Task: estimate the r2SCAN meta-GGA result for sodium hopping between interstitial positions in germanium (Ge) (diamond-cubic, 1+ charge state).
Answer: migration barrier (in all three dimensions) 0.97 eV

Task: estimate the RPA+ on HSE06's orbitals result for In migration by the vacancy mechanism in MgO (rock-salt, on Mg's site, paired with a vacancy of Mg, charge -1) (remark: this method missed its lab check).
Answer: migration barrier (in all three dimensions) 2.35 eV

Task: estimate the RPA+ on HSE06's orbitals result for O migration by the vacancy mechanism in Al2O3 (θ-phase, charge +2) (remark: not checked against measurements).
Answer: migration barrier (one hop, over the third shortest distance, 2.70 Å) 2.74 eV

Q: What does HSE06 hybrid DFT give for diffusion of phosphorus-site sulfur via phosphorus vacancies in indium phosphide (InP) (zinc-blende, neutral charge state) (remark: this method missed its lab check)?
A: The migration barrier (in all three dimensions) is 2.20 eV.

Task: estimate the RPA+ on r2SCAN's orbitals result for tungsten hopping between interstitial positions in silicon (Si) (diamond-cubic, neutral charge state) (remark: At the highest saddle the closed shell isn't the lowest electronic state; If the spin changes on the way, to 2 unpaired electrons, the barrier in r2SCAN could be as low as 2.33 eV; If the spin changes on the way, to 2 unpaired electrons, the barrier in HSE06 could be as low as 2.27 eV; If the spin changes on the way, to 4 unpaired electrons, the barrier in r2SCAN in the smaller cell could be as low as 2.49 eV; r2SCAN's gap at that k-point is only 0.19 eV in one structure, and the RPA is unsure at small gaps).
Answer: migration barrier (in all three dimensions) 2.62 eV

Q: What does r2SCAN meta-GGA give for sodium hopping between interstitial positions in titanium dioxide (TiO2) (anatase, 1+ charge state) (remark: this method missed its lab check)?
A: The migration barrier (in all three dimensions) is 0.51 eV.

Task: estimate the r2SCAN meta-GGA result for hydrogen hopping between interstitial positions in hafnium oxide (HfO2) (polar orthorhombic, 1+ charge state) (remark: this method missed its lab check).
Answer: migration barrier (along [0 0 1]) 0.82 eV

Q: What does r2SCAN meta-GGA give for carbon hopping between interstitial positions in zinc oxide (ZnO) (wurtzite, 2+ charge state) (remark: this method missed its lab check)?
A: The migration barrier (within the (0 0 1) plane) is 1.04 eV.

Q: What does r2SCAN meta-GGA give for cobalt hopping between interstitial positions in molybdenum disulfide (MoS2) (bulk 2H, 1+ charge state, unpaired electrons: 2) (remark: this method missed its lab check)?
A: The migration barrier (within the (0 0 1) plane) is 0.50 eV.

Task: estimate the r2SCAN on a learned potential's paths result for Ca migration by the vacancy mechanism in CaPdBN (space group P4/nmm) (path: the easiest).
Answer: migration barrier 1.41 eV

Q: What does r2SCAN meta-GGA give for chromium hopping between interstitial positions in silica (SiO2) (α-quartz, neutral charge state, unpaired electrons: 4) (remark: this method missed its lab check)?
A: The migration barrier (along [0 0 1]) is 0.98 eV.

Task: estimate the HSE06 hybrid DFT result for arsenic hopping between interstitial positions in gallium nitride (GaN) (wurtzite, 3+ charge state) (remark: this method missed its lab check).
Answer: migration barrier (within the (0 0 1) plane) 1.20 eV

Q: What does r2SCAN meta-GGA give for Ti migration by the interstitial mechanism in La2O3 (space group P-3m1) (hexagonal, charge +2, unpaired electrons: 2) (remark: The lowest form's or the saddle's largest moves, in the smaller cell and then in HSE06, add up to over 0.8 Å, so HSE06's value is less sure)?
A: The migration barrier (within the (0 0 1) plane) is 1.52 eV.

Q: What does HSE06 hybrid DFT give for hafnium hopping between interstitial positions in monoclinic IGZO (InGaZnO4) (space group P2/m, No. 10) (ordered crystalline, 4+ charge state) (remark: In r2SCAN a form with the displaced host atom further from the guest, or the host further rearranged, lies up to 0.9 eV below the lowest compact form)?
A: The migration barrier (along [0 1 0]) is 1.46 eV.

Q: What does r2SCAN meta-GGA give for silicon hopping between interstitial positions in zinc selenide (ZnSe) (zinc-blende, 2+ charge state) (remark: this method missed its lab check)?
A: The migration barrier (in all three dimensions) is 0.63 eV.

Q: What does HSE06 hybrid DFT give for In migration by the interstitial mechanism in BN (zinc-blende, charge +1) (remark: this method missed its lab check)?
A: The migration barrier (in all three dimensions) is 6.43 eV.